When the (02-21) surface plane of Mg₃V₂O₈ (magnesium orthovanadate) in R-3m is calculated with r2SCAN, the valence band maximum below the vacuum level is 7.75 eV.
When the AlCr₂Nb₃O₁₂(31-1) surface in P2/c is calculated with r2SCAN, the valence band maximum below the vacuum level is 6.05 eV.
We ran r2SCAN+rVV10 on the (11-20) surface plane of CsTaBr₆ (cesium hexabromotantalate(V)) in R-3 and found that its valence band maximum below the vacuum level is 7.00 eV.
We ran r2SCAN on the Zn₃TiVN₅(101) surface in P2₁ and found that its valence band maximum below the vacuum level is 5.21 eV.
When the Rb₆ZnTl₆Sn₆(10-11) surface in R-3 is calculated with r2SCAN, the valence band maximum below the vacuum level is 2.08 eV.
When the Er₂HfS₅(001) surface in Pnma is calculated with r2SCAN+rVV10 (remark: 4f levels left out), the valence band maximum below the vacuum level is 6.46 eV.
We ran r2SCAN on the (120) surface of In4GaN5 in I-4 and found that its valence band maximum below the vacuum level is 5.40 eV.
We ran r2SCAN+rVV10 on the ScInTe₃(010) surface in Cmc2₁ and found that its valence band maximum below the vacuum level is 5.46 eV.
We ran r2SCAN on the BeHfO₃(01-12) surface in R-3c and found that its valence band maximum below the vacuum level is 7.69 eV.
We ran r2SCAN+rVV10 on the InSb₃O₆(100) surface in P2₁/c and found that its valence band maximum below the vacuum level is 6.29 eV.
We ran r2SCAN on the GeSi₂O₆(010) surface in P2₁2₁2₁ and found that its valence band maximum below the vacuum level is 8.49 eV.
When the (101) surface plane of LiScO₂ (lithium scandium oxide) in Pnma is calculated with r2SCAN+rVV10, the valence band maximum below the vacuum level is 4.82 eV.
When the (211) surface plane of TlNbO₃ (thallium metaniobate) in Fd-3m is calculated with r2SCAN, the valence band maximum below the vacuum level is 6.08 eV.
We ran r2SCAN+rVV10 on the NaBiSe₂(101) surface in P4₁2₁2 and found that its valence band maximum below the vacuum level is 4.93 eV.
When the (110) surface of KCuO in Cmcm is calculated with r2SCAN, the valence band maximum below the vacuum level is 1.95 eV.
We ran r2SCAN+rVV10 on the Cs₂TiTe₃(201) surface in Cmcm and found that its valence band maximum below the vacuum level is 4.33 eV.
When the Tl₂In₂Ga₂Te₉(110) surface in P-4 is calculated with r2SCAN, the valence band maximum below the vacuum level is 4.95 eV.
We ran r2SCAN on the Ga₄SnO₈(20-1) surface in C2/m and found that its valence band maximum below the vacuum level is 8.06 eV.
We ran r2SCAN on the RhGeTe(001) surface in Pbca and found that its valence band maximum below the vacuum level is 5.30 eV.
When the (11-20) surface of MgMnGe3O8 in P63mc is calculated with r2SCAN+U, the valence band maximum below the vacuum level is 5.83 eV.
We ran r2SCAN on the Sr₂Br₃F₁₃(010) surface in P-1 and found that its valence band maximum below the vacuum level is 8.44 eV.
We ran r2SCAN+rVV10 on the (11-20) surface of 4H-GaAs in P63mc and found that its valence band maximum below the vacuum level is 5.29 eV. In experiments on GaAs (F-43m), the ionisation energy is 5.5 eV (photoemission threshold).
When the Cs₂GeCl₂F₂(010) surface in Fmm2 is calculated with r2SCAN+rVV10, the valence band maximum below the vacuum level is 5.62 eV.
When the (100) surface plane of FeNbO₄ (ferric niobate) in Pbcn is calculated with r2SCAN+U, the valence band maximum below the vacuum level is 7.89 eV.